{"compound": "Ga4SbAs3", "space_group": "Amm2", "method": "WC", "remark": "doubtful: it includes the strain energy of another functional's geometry", "energy of mixing from GaAs and GaSb in the P42/mnm structure [meV/atom]": 19.72}